rhombohedral BaAl$_{2}$HfO$_{6}$ (No. 155); DFT-LDA; directionally averaged hole effective mass (harmonic mean): 1.076 m_e
orthorhombic zinc metasilicate (No. 72), ε_[100] = +0.75%, uniaxial; r²SCAN; directionally averaged hole effective mass (harmonic mean): 1.604 m_e; ΔE vs. the undeformed cell: 0.105 meV/atom; σ (uniaxial, tension positive): 0.331 GPa